monoclinic Pb3SnO4 in Pm, #6, sheet, number of layers: 1 by vdW-DF-C09 (remark: doubtful: it includes the strain energy of another functional's geometry) → heat of formation -1.17 eV/atom
H4NF phase I, point defect Si(N), 1 out of 6 by PBEsol (remark: doubtful: it includes the strain energy of another functional's geometry) → substitution energy E_sub 6.71 eV
tetragonal Hf2Nb2C2PN in I4/mmm, #139 by vdW-DF-cx → mean density of states in a window of roughly ±0.4 eV centred on E_F 0.407 states/eV per atom
cubic ZnN2O6 in Pa-3, #205, point defect Au(Zn), 1 out of 4 by HSE06@PBE (remark: doubtful) → calculated widest gap in the density of states around E_F 2.274 eV
orthorhombic BaSrCuO3 in Pmmn, #59, (100) face, 7.4 Å thick film by r2SCAN → mean density of states in a window of roughly ±0.2 eV centred on E_F 0.198 states/eV per atom, spin polarization around the Fermi energy 42.23 %, maximum spin magnetic moment on a single atom 0.145 μB
monoclinic W2Mo2S5Se3 in Cm, #8, point defect In(Mo) (next to 5 S and 1 Se), 1 out of 4 by PBE+D3(BJ) → substitution energy E_sub 5.11 eV
akimotoite (MgSiO3), (0001) face, 18.3 Å thick film by RPBE+D3 → EA 1.01 eV
Sn3H, sheet by r2SCAN → calculated bandgap energy 0.18 eV